Calculated properties

Calculations on RhTiS3 (space group P1) with r2SCAN+rVV10 yield a ΔHf of -1.14 eV atom⁻¹.